Computed values

crystal, system, method, remark, "In 1s binding energy shift in the initial-state approximation, relative to the In mean in the pristine film [eV]", "In 1s BE shift (initial state only, same atom, defective minus pristine) [eV]"
"a-InGaZnO4 (low density, 4.75 g/cc)", "In atom (bonded to 5 O; to 6 O without the defect; 2.61 Å from the defect) at interstitial H (charge -1; as a hydroxyl; nearest metals Zn at 2.5 Å, In at 2.6 Å, Zn at 2.6 Å, In at 3.0 Å and Zn at 3.0 Å)", r2SCAN meta-GGA, "not checked against measurements; a learned potential made the glass; it may ionize in a larger cell; metals trap two of the electrons, and in HSE06 such forms are almost never as stable as charge +1; without the cell's charged background, about 0.2 eV higher per unit of positive charge; with the core hole its sign may differ", 0.42, 0.14